Computed values

formula  system  functional  remark  result
HCl on the Ni-terminated (100) surface of δ-Ni2Si (axes b < a < c) bearing 9.6 SiCl species per nm²  A = 1.05 nm²  rev-vdW-DF2  this method missed its lab check on clean surfaces  adsorption energy (negative if bound) -0.20 eV
acetylacetone (enol) adsorbed on a free monolayer of MoSe2  molecularly adsorbed at 0.66 per nm²  rev-vdW-DF2//r2SCAN+rVV10  not checked against measurements  adsorption energy (negative if bound) -0.48 eV
AlI3 adsorbate on Ni2Al3(10-11), Al-terminated  -  RPBE//rev-vdW-DF2  the same calculation in rev-vdW-DF2 missed its lab check; some starts fell apart, so it may be short-lived  adsorption energy (negative if bound) -1.97 eV; formation energy (against Al(s), HI(g) and H2(g)) -4.65 eV
InMe3 adsorbed on β-Si3N4(0001) with 6.0 Cl and 6.0 NH per nm²  coverage 0.67 per nm², intact  RPBE-D3//r2SCAN+rVV10  not checked against measurements; at best metastable, as a reacted form is lower in r2SCAN+rVV10  adsorption energy (negative if bound) -0.44 eV
MoCl5 adsorption on isolated single-layer h-BN without a substrate  molecularly adsorbed at 0.74 per nm²  r2SCAN+rVV10  not checked against measurements  adsorption energy (negative if bound) -0.50 eV
H2 adsorbed on bare hexagonal La2O3(0001)  coverage 0.83 per nm², intact  r2SCAN+rVV10  -  adsorption energy (negative if bound) -0.10 eV
atomic I adsorbed on Si-terminated CoSi2(111) precovered with 0.7 iPr-dad per nm²  1.49 nm² cell, iPr-dad: 1,4-diisopropyl-1,4-diazabutadiene  rev-vdW-DF2  this method missed its lab check on clean surfaces  adsorption energy (negative if bound) -2.59 eV
acetic acid adsorbed on fluorinated α-Al2O3(1-102), with 8.2 terminal F and 8.2 bridging F per nm²  molecularly adsorbed at 0.82 per nm²  rev-vdW-DF2//r2SCAN+rVV10  not checked against measurements; the surface is metastable, as it has a lower form; a bond of the surface opens  adsorption energy (negative if bound) -2.21 eV
H2O2* on O-precovered Rh(111), 11.9 O nm⁻²  A = 1.01 nm²  r2SCAN+rVV10//rev-vdW-DF2  the same calculation in rev-vdW-DF2 missed its lab check on clean surfaces; the slab's lower magnetic state isn't used  adsorption energy (negative if bound) -0.90 eV
SiH2I2 adsorbed on Si-terminated MnP-type RhSi(011) (axes b < a < c) precovered with 4.4 CH2CHCH2 per nm²  A = 1.58 nm²  optB88-vdW//rev-vdW-DF2  the same calculation in rev-vdW-DF2 missed its lab check on clean surfaces  adsorption energy (negative if bound) -0.64 eV
RuO4 adsorbed on θ-TaN(0001), with a full layer of NH in the places of the next N  coverage 1.12 per nm², intact  vdW-DF2  not checked against measurements; an idealized termination; a bond of the surface opens  adsorption energy (negative if bound) -3.62 eV
aniline adsorbed on bare 4H-SiC(11-20)  molecularly adsorbed at 0.93 per nm²  HSE06-D3//r2SCAN+rVV10  the same calculation in r2SCAN+rVV10 missed its lab check  adsorption energy (negative if bound) -4.84 eV